Simulation summary

monoclinic Hf1 Li2 Mg2 O5 (C2/m, No. 12); HSE06; calculated minimum direct band gap 6.71 eV
TlAgUS3 (Cmcm); HSE06; calculated energy gap 2.0 eV
AgCu2NbTe4 (P-42m); r2SCAN; bulk modulus B_0 29 GPa
monoclinic neodymium orthotantalate (P2, No. 3); r2SCAN; calculated density 7.77 g/cm3; energy above the lowest-energy combination of other phases 42 meV per atom
trigonal tungsten triboride (101̄0) surface (P3̄m1, No. 164); r2SCAN; WF 5.0 eV
tetragonal cuprous tetrachloroaluminate (P4̄2c, No. 112); r2SCAN+rVV10; shear modulus G 10 GPa; E 25 GPa
triclinic Ge2 Na2 O7 Zr1 (001) surface (P1̄, No. 2); r2SCAN+rVV10; specific surface energy 1.1 J m-2
SmThGe2 (I41/amd); r2SCAN; volume 27 Å³/atom
trigonal N1 S2 Zr2 (P3̄m1, No. 164); r2SCAN; magnetic moment 0.0 μB per atom
tetragonal chalcocite (dicopper sulfide); r2SCAN+rVV10; formation enthalpy -0.2 eV atom⁻¹; vs lab value: Cu2S (α): formation enthalpy -79.5 kJ/mol (298.15 K)
BaSb2Te4 (R-3m); HSE06; calculated energy gap 0.7 eV
Co4Ge (I4/m); r2SCAN; volume 11 Å³/atom
monoclinic F2 I2 Pd1 Pt2 Rh1 Se4 (Pm, No. 6); rev-vdW-DF2; calculated density 7.48 g/cm3; energy above the lowest-energy combination of other phases 85 meV per atom; DOS(E_F) 0.23 per eV per atom
Mg2Co3Ni9P7 (P-6); r2SCAN; volume 12 Å³/atom
monoclinic Ag23 As7 B1 In1 S32 (Cm, No. 8); HSE06; magnetic moment 0.0 μB per atom
orthorhombic Ca4 Mg1 Se2 Te3 (Immm, No. 71); G0W0@r2SCAN (with r2SCAN's spin-orbit coupling added); calculated G0W0+SOC direct band gap 3.20 eV; calculated energy difference between the lowest direct and fundamental quasiparticle gaps (G₀W₀ including spin–orbit coupling) 0.14 eV